According to PET-MAD-S 1.6 (machine-learned potential), YSc4GaN6 (space group Cmmm) (biaxial ε∥ = +0.8%, (010) plane) has an E_strain of 1.680 meV/atom and an average in-plane stress (σxx + σyy)/2 (tensile > 0) of 2.852 GPa.
At the MEAM (force field) level, CoPd (space group P3m1) (biaxial ε∥ = +1%, (11-20) plane) shows an E_strain of 2.729 meV/atom and an average in-plane stress (σxx + σyy)/2 (tensile > 0) of 3.338 GPa.
According to SevenNet-0 (machine-learned potential), Sr2RuNbO6 (space group P4/mmm) has a B0 of 158 GPa.
At the PET-MAD-S 1.6 (machine-learned potential) level, MgSnSiO5 (space group Amm2) (ε_[001] = +1.6%, uniaxial) shows an E_strain of 1.851 meV/atom and a longitudinal stress in uniaxial tension (+) or compression (−) of 3.361 GPa.
According to PET-OMAD-S (machine-learned potential), KAg2NbS4 (space group I-42m) (remark: doubtful: it relaxed to a cell whose proportions differ from the given one's by over 8%) has a formation energy per atom of -0.7 eV atom⁻¹.
According to PBE, Ni2PCl (space group P-4m2) (biaxial ε∥ = -0.8%, (110) plane) has an E_strain of 0.672 meV/atom and an average in-plane stress (σxx + σyy)/2 (tensile > 0) of -0.819 GPa.
At the rev-vdW-DF2 level, SnGeBi2Se5 (space group R3m) shows a formation energy per atom of -0.3 eV atom⁻¹.
According to PBEsol, ZnSnPBi (space group I212121) (remark: doubtful) has a Voigt–Reuss–Hill shear modulus of 21.64 GPa, a modulus of elasticity (Hill average) of 57.07 GPa, a Poisson's ratio (Hill) of 0.319, a longitudinal acoustic velocity (polycrystalline average) of 3.569 km s⁻¹, a shear sound speed (polycrystalline) of 1.840 km s⁻¹ and a Debye temperature from elastic constants of 203.1 K.
At the HSEsol level, a 2D sheet of GeSc2SeTe3 (in-plane strain: -0.5%, biaxial) (remark: doubtful) shows an electron affinity (EA) of 4.6 eV.
At the PBE level, ordered In0.5Ga1.5O3 (space group Cm) (ε_[001] = +1.6%, uniaxial) (remark: doubtful: the differences between the cells may be largely numerical noise or rounding) shows a directional harmonic mean hole mass ⟨1/mh*⟩⁻¹ of 3.464 m_e.
At the MACE-MPA-0 (machine-learned potential) level, CrMoO6 (space group P4/mmm) shows an average volume per atom of 14 Å3/atom.
According to PBE, Al3As2Sb (space group Imm2) (remark: doubtful) has an average ε∞ of 10.62 and a static refractive index n(0) averaged over directions of 3.258.